Crystal & Space group & System & Method & Remark & Result \\
\hline
Me-amd loss from adsorbed Al(Me-amd)(CH$_{3}$)$_{2}$ on Al-terminated Ni$_{2}$Al$_{3}$(10$\bar{1}$1), giving adsorbed Al(CH$_{3}$)$_{2}$ and adsorbed Me-amd & - & Me-amd: N,N'-dimethylacetamidinate & harmonic transition-state theory on optB88-vdW//rev-vdW-DF2 & the same calculation in rev-vdW-DF2 missed its lab check on barriers & lg(k$_{fwd}$/s⁻¹) at 200 °C 6.8; lg(k$_{fwd}$/s⁻¹) at 300 °C 8.0; lg(k$_{fwd}$/s⁻¹) at 400 °C 8.9; log10 of the reverse rate constant in s⁻¹ at 300 °C, per site at unit coverages 7.2; common logarithm of the reaction probability per molecule striking the surface from the gas at 300 °C 0.0 \\
reaction Cu(CH3)* → Cu* + CH3* on Al/Cu-terminated θ-CuAl2(101) & - & - & optB88-vdW//rev-vdW-DF2 & this method puts whole depositions too far uphill & ΔE$_{rxn}$ (species adsorbed separately) -0.30 eV \\
rutile TiO2 & P42/mnm & Mg on Ti's site next to interstitial H, charge -1, atom: O with 2 Ti at 1.85 to 1.89 Å and 1 Mg at 2.05 Å, 2.1 Å from the defect & r2SCAN ΔSCF & such values missed their lab check & ΔE$_{B}$(O 1s) relative to the perfect crystal -0.20 eV; initial-state term of ΔE$_{B}$(O 1s) (defective minus perfect crystal) -0.32 eV; core-hole screening component of the oxygen 1s XPS chemical shift vs. the defect-free crystal 0.12 eV \\
Ca/Hf co-substituted GaN in the layered hexagonal phase, kept flat, with cation-site fractions of 8.33% and 8.33%, respectively & - & epitaxial constraint: wurtzite-phase (0001), biaxial strain +2%, single quasirandom configuration, Ga$_{40}$Ca$_{4}$Hf$_{4}$N$_{48}$ & DFT-r2SCAN & not checked against measurements & lattice constant a 3.335 Å; unit-cell dimension along the c axis 4.856 Å \\
zircon-type hafnium orthosilicate & - & B at the Si position paired with B at the Si position, charge -1, spin 1/2, about C1 symmetry, nucleus: B with 4 O at 1.50 to 1.51 Å, part of the defect, 3.53 Å from the atom with the most spin & DFT-HSE06 & this charge is never the stable one & e²qQ/h for ¹¹B -0.20 MHz; net unpaired spin inside the atomic Voronoi polyhedron 0.000 electrons \\
Ti$_{3}$AlC(001)/m-HfO$_{2}$(001)/Ti$_{3}$AlC(001) stack & - & Hf atom (bonded to 4 O at 1.98 to 2.47 Å, 1 Al at 2.97 Å and 1 Ti at 3.19 Å; 3.4 Å from the defect's centre; 2.6 Å into the monoclinic HfO2(001) from the electrode's outer plane) at F on O's site (2.7 Å into the monoclinic HfO2(001) from the electrode's outer plane) in a stack & PBEsol ΔSCF on r2SCAN geometries & atoms' shifts narrowly missed their lab check; one small model of the interface; atoms move off their sites; the stack's own moments are left out; without the defect, a final state screened by an electron from the metal, up to 1 eV under the poorly screened one; a final state screened by an electron from the metal, up to 1 eV under the poorly screened one; the frozen core made Hf's shifts 21% too large in test molecules & Hf 4f chemical shift relative to the same atom in the absence of the defect -0.29 eV; initial-state contribution to the Hf 4f core-level shift relative to the same atom without the defect -0.22 eV; Hf 4f chemical shift due to final-state effects, relative to the same atom in the defect-free system -0.07 eV \\
wurtzite gallium(III) nitride & - & Be in an interstitial position paired with Fe at the Ga position, charge +2, spin 5/2, about Cs symmetry, nucleus: Be with 3 N at 1.66 to 1.67 Å and 6 Ga at 2.26 to 2.61 Å, part of the defect, 3.75 Å from the atom with the most spin & DFT-HSE06 & - & A$_{iso}$(⁹Be) -1.10 MHz; axial component b of the beryllium-9 hyperfine tensor (A∥ = A$_{iso}$ + 2b) -0.27 MHz; ⁹Be nuclear quadrupolar coupling constant C$_{Q}$ 1.81 MHz; electric field gradient asymmetry parameter 0.08; net unpaired spin inside the atomic Voronoi polyhedron 0.016 electrons; integrated s spin density inside the atomic PAW sphere 0.004 electrons \\
V_O with added N near the a-HfO$_{2}$/a-In$_{2}$O$_{3}$ interface & - & 2.0 Å into the a-HfO$_{2}$ from interface 1 & DFT-HSE06 & one site in one model; the defect moves or rebonds away from this site & net spin magnetic moment in charge state +3 0.00 Bohr magnetons; nearest-neighbour distance of the N atom (N–O), q = +3 1.429 Å; atomic charge of N in the intrinsic atomic orbital basis, charge state +3 -0.16 e \\
interstitial O near the SiO$_{2}$/Si$_{0.5}$Ge$_{0.5}$(001) interface, with Si$_{0.5}$Ge$_{0.5}$ strained to match Si & - & 0.1 Å inside the Si$_{0.5}$Ge$_{0.5}$ from interface no. 1, bonded to 2 Si for the 0 charge state, to 2 Si for the -2 charge state & TASK & one site in one model; a metastable level in HSE06; its rebonding leaves an atom further out short of a bond; the same calculation in HSE06 missed its lab check & energy of the -1/-2 transition level relative to the valence-band edge of Si$_{0.5}$Ge$_{0.5}$ 0.35 eV \\
V$_{2}$N (divanadium nitride) & P$\bar{3}$1m, no. 162 & Ca in solid solution, chemical potentials bounded by the elemental phases or spontaneous vacancy formation, competing compounds not considered & optB86b-vdW on r2SCAN geometries & the same calculation in r2SCAN missed its lab check & activation energy for V-vacancy-mediated diffusion at equilibrium under V-rich conditions, referenced to the most stable site 4.98 eV; equilibrium activation energy Q for diffusion via V vacancies in the N-rich limit, measured from its lowest-energy site 3.34 eV \\
otherwise hydrogen-terminated Si(110) surface & - & band of the Ge-H stretch of GeH3 bonded to Ge (one mode per cell) at the reacting site after the step Ge2H6(g) → GeH3* + GeH3* (at two bonded surface atoms (bare Si and bare Ge)), 1.3 nm² supercell & DFT-PBEsol & the product may have lower forms & ω$_{harm}$ 2100 1/cm \\
amorphous 1:2:1 indium-gallium-zinc oxide & - & Ga atom (with a share of the trapped electrons; neighbours O at 1.86, 1.87 and 1.89 Å; nearest metal Ga at 2.49 Å; 5.09 Å from the defect) at interstitial H (charge -1; as a hydroxyl; nearest metals Zn at 2.3 Å, Ga at 2.6 Å, In at 2.7 Å, In at 2.7 Å and In at 2.8 Å) & r2SCAN ΔSCF & not checked against measurements; a learned potential made the glass; metals trap two of the electrons, and in HSE06 such forms are almost never as stable as charge +1; includes a lasting rearrangement of the glass; without the cell's charged background, about 0.2 eV higher per unit of positive charge & E$_{B}$(Ga 2p) − ⟨E$_{B}$(Ga 2p, defect-free film)⟩ -0.56 eV \\
hydroxylated (0001) surface of α-Al$_{2}$O$_{3}$ with a bridging OH density of 15.3 nm⁻² & - & Cl atom (bonded to Sn; accepting 2 H bonds from O; one of 2 alike) of intact adsorbed SnCl2, coverage = 0.73/nm2 & HSE06 ΔSCF on r2SCAN+rVV10 geometries & its lab check passed, but had no case like this & Cl 2p3/2 BE (vs. E$_{vac}$ of the adsorbate-free surface, one-point calibration to experiment) 202.13 eV \\
bare InAs(110) & - & Cl atom (bonded to In of the surface) of the adsorbed product of the step HfCl4 → HfCl3* + Cl*, coverage 0.64 per nm² & r2SCAN ΔSCF on r2SCAN+rVV10 geometries & its lab check passed, but had no case like this; the product may have lower forms & Cl 2p3/2 BE (vs. E$_{vac}$ of the adsorbate-free surface, one-point calibration to experiment) 202.41 eV \\
amorphous Si2N2O with 1.7 NH2, 3.4 OH and 3.4 NH per nm² & - & C atom (bonded to 3 H and In; one of 3 alike) of intact adsorbed InMe3, coverage 0.85 per nm² & HSE06 ΔSCF on r2SCAN+rVV10 geometries & not checked against measurements; one small patch, and a learned potential made the glass; the surface is metastable, as it has a lower form & C 1s binding energy shift with respect to C bound to 3 H and one In in gaseous trimethylindium -1.20 eV \\
RhSi & Pnma & free-standing 0.84 nm diameter [001] nanowire, 26 atoms per repeat, as Rh13Si13 & PBEsol on rescaled r2SCAN geometries & not checked against measurements; partly reconstructed from the ideal cut & per-atom excess energy E$_{exc}$ vs. bulk (0 K) 0.932 eV/atom; excess energy per unit nominal surface area at 0 K 2.32 J/m² \\